Crystal; Space group; Method; Remark; Hole mass (harmonic mean over directions) [m_e]
LaLuMgO4; I4mm, no. 107; DFT-PBE; doubtful; 2.342
BeCd3S2Se2; Cmm2, no. 35; DFT-r2SCAN; doubtful; 0.976